DFT results

We ran r²SCAN+D3(BJ) on 4H-tin(IV) sulfide (space group P6_3mc, No. 186) and found that its hole effective mass (harmonic mean over directions) is 1.392 mₑ. When monoclinic ScGa2AlO6 (space group Cm, No. 8) is calculated with DFT-LDA (remark: doubtful), the hole effective mass (harmonic mean over directions) is 5.042 mₑ. When Cd2SSe (space group P3m1) is calculated with DFT (PBEsol), the hole effective mass (harmonic mean over directions) is 0.246 mₑ. When monoclinic iron sulfarsenide (space group P2_1/c, No. 14) ((100)-plane biaxial strain: -3%) is calculated with DFT-LDA (remark: doubtful), the hole effective mass (harmonic mean over directions) is 1.241 mₑ and the elastic strain energy is 38.89 meV per atom. When monoclinic WMoS2Se2 (space group Pm, No. 6) ((001)-plane biaxial strain: +1.5%) is calculated with r²SCAN+D3(BJ), the hole effective mass (harmonic mean over directions) is 0.707 mₑ, the elastic strain energy is 6.687 meV per atom and the mean in-plane stress (negative in compression) is 3.761 GPa. When Y3AlO6 (space group Cm) is calculated with DFT (PBE) (remark: doubtful), the hole effective mass (harmonic mean over directions) is 1.370 mₑ. We ran MS2 on tetragonal HfSnO4 (space group I4_1/a, No. 88) (12 GPa) and found that its hole effective mass (harmonic mean over directions) is 1.737 mₑ. When HgPNI2 (space group Amm2) is calculated with rev-vdW-DF2 (remark: doubtful), the hole effective mass (harmonic mean over directions) is 0.734 mₑ. We ran DFT (PBEsol) on BaSrHf2O6 (space group P4/mmm) (+0.8% biaxial strain in the (110) plane) (remark: doubtful) and found that its hole effective mass (harmonic mean over directions) is 1.367 mₑ. When monoclinic In2Ga3P3As2 (space group Cm, No. 8) is calculated with DFT-LDA (remark: doubtful: the gap is so narrow that the bands may be inverted), the hole effective mass (harmonic mean over directions) is 0.060 mₑ. We ran LAK on Cd2BiTaO6 (space group R-3) (-2% biaxial strain in the (0001) plane) (remark: doubtful) and found that its hole effective mass (harmonic mean over directions) is 0.706 mₑ. We ran DFT (PBE) on rhombohedral ScIn2GaO6 (space group R3, No. 146) ((0001)-plane biaxial strain: -2%) (remark: doubtful) and found that its hole effective mass (harmonic mean over directions) is 2.512 mₑ and its elastic strain energy is 10.58 meV per atom. We ran DFT (PBEsol) on Li2Ta4O11 (space group R-3c) and found that its hole effective mass (harmonic mean over directions) is 1.262 mₑ. We ran TASK on cubic BZO (remark: doubtful) and found that its hole effective mass (harmonic mean over directions) is 1.271 mₑ. We ran GLLB-SC on monoclinic Mo4Te7S (space group Cm, No. 8) and found that its hole effective mass (harmonic mean over directions) is 3.275 mₑ. We ran DFT (PBEsol) on monoclinic Be3ZnO3Se (space group Pm, No. 6) (uniaxial strain ∥ [100]: +0.75%) (remark: doubtful: the gap is so narrow that the bands may be inverted) and found that its hole effective mass (harmonic mean over directions) is 0.411 mₑ. We ran DFT (PBEsol) on cinnabar-type mercuric telluride (ε_biax = +2% in the (0001) plane, all other strains zero) and found that its hole effective mass (harmonic mean over directions) is 0.830 mₑ, its elastic strain energy is 5.000 meV per atom and its mean in-plane stress (negative in compression) is 1.349 GPa. Experiment gives unstrained HgTe (F-43m) a hole mass of 0.5 m_e (density-of-states). When trigonal GaAl3N4 (space group P3m1, No. 156) is calculated with PW91, the hole effective mass (harmonic mean over directions) is 0.697 mₑ. When monoclinic Si3CO8 (space group C2, No. 5) ((001)-plane biaxial strain: -0.75%) is calculated with GLLB-SC, the hole effective mass (harmonic mean over directions) is 2.627 mₑ. We ran r2SCAN meta-GGA on tetragonal AlBN2 (space group P-4m2, No. 115) ((100)-plane biaxial strain: -1%) (remark: doubtful) and found that its hole effective mass (harmonic mean over directions) is 0.740 mₑ. When cubic indium(I) fluoride (space group Fm-3m, No. 225) is calculated with r²SCAN+rVV10, the hole effective mass (harmonic mean over directions) is 0.231 mₑ. We ran DFT (PBEsol) on monoclinic In2GaAlO6 (space group Cm, No. 8) (ε_biax = +2% in the (001) plane, all other strains zero) and found that its hole effective mass (harmonic mean over directions) is 3.175 mₑ, its elastic strain energy is 8.728 meV per atom and its mean in-plane stress (negative in compression) is 6.082 GPa. When rhombohedral yttrium(III) oxide (space group R-3c, No. 167) ((0001)-plane biaxial strain: +0.75%) is calculated with DFT (PBEsol) (remark: doubtful), the hole effective mass (harmonic mean over directions) is 2.181 mₑ. We ran r2SCAN meta-GGA on orthorhombic Pb2BiNbO6 (space group Amm2, No. 38) and found that its hole effective mass (harmonic mean over directions) is 0.662 mₑ. We ran DFT (PBEsol) on tetragonal barium dioxide and found that its hole effective mass (harmonic mean over directions) is 3.052 mₑ. When tetragonal Pb2HfZrO6 (space group P4/mmm, No. 123) is calculated with LAK (remark: doubtful), the hole effective mass (harmonic mean over directions) is 0.790 mₑ. When BiAsN2F2 (space group C2/c) (+4.5% shear strain between [001] and [010]) is calculated with PBE+D3(BJ) (remark: doubtful: the k-points may have missed a band edge, or a crossing of bands), the hole effective mass (harmonic mean over directions) is 0.693 mₑ. When orthorhombic Li3PS2Se2 (space group Fmm2, No. 42) is calculated with DFT (PBEsol), the hole effective mass (harmonic mean over directions) is 1.520 mₑ. When monoclinic ZrGeSi2O8 (space group C2/m, No. 12) ((001)-plane biaxial strain: +0.8%) is calculated with DFT (PBE), the hole effective mass (harmonic mean over directions) is 1.546 mₑ. We ran PBE+D3(BJ) on orthorhombic In2B4N3P3 (space group Amm2, No. 38) (2 GPa) (remark: doubtful) and found that its hole effective mass (harmonic mean over directions) is 0.633 mₑ. When BaSrTi2O6 (space group I4mm) (+4.5% shear strain between [001] and [100]) is calculated with DFT (PBEsol) (remark: doubtful), the hole effective mass (harmonic mean over directions) is 1.281 mₑ. When rhombohedral MgZnO2 (space group R3m, No. 160) ((0001)-plane biaxial strain: +1.2%) is calculated with r²SCAN+D3(BJ)-ATM (remark: doubtful), the hole effective mass (harmonic mean over directions) is 0.802 mₑ.